- pyrite-type ruthenium dioxide: r2SCAN frequency of the lowest Γ-point optical mode (negative values denote imaginary frequencies) 214.9 1/cm
- WSTe [F-43m]: PBEsol frequency of the lowest Γ-point optical mode (negative values denote imaginary frequencies) 53.15 1/cm
- TiRhP (titanium rhodium phosphide) [P6̄2m]: MACE-MPA-0 (machine-learned potential) frequency of the lowest Γ-point optical mode (negative values denote imaginary frequencies) 95.54 1/cm
- SnPbSeTe [R3m]: PET-OMAD-S (machine-learned potential) frequency of the lowest Γ-point optical mode (negative values denote imaginary frequencies) 39.67 1/cm
- SnMo3Se8 [R-3]: MACE-MPA-0 (machine-learned potential) frequency of the lowest Γ-point optical mode (negative values denote imaginary frequencies) 36.03 1/cm
- Al₂GaAs₂Sb [Imm2]: BEEF-vdW frequency of the lowest Γ-point optical mode (negative values denote imaginary frequencies) 70.13 1/cm
- Sc₄As₃S [Cmmm]: MACE-MPA-0 (machine-learned potential) frequency of the lowest Γ-point optical mode (negative values denote imaginary frequencies) 97.20 1/cm
- Sc₂AlN₃ (scandium aluminum nitride) [C2/m], [010], [100] shear strain component = +0.75%: PBEsol frequency of the lowest Γ-point optical mode (negative values denote imaginary frequencies) 159.5 1/cm